Compound, Symmetry, System, Method, Electron affinity [eV], experiment
chalcopyrite copper indium disulfide, -, "(110)-oriented surface, 7.9 Å thick layer", WC, 4.4, "CuInS2 (chalcopyrite, I-42d): electron affinity = 4.04 eV"
trigonal GaAlN2, P3m1, "(11-20)-oriented surface, 4.7 Å thick layer", PBE0@PBE, 3.1, -